Compound  Symmetry  Case  Functional  E_surf [J/m^2]
KTaO₃ (potassium tantalate)  R-3  (10-11) face, d_slab = 13.6 Å  PBEsol  0.55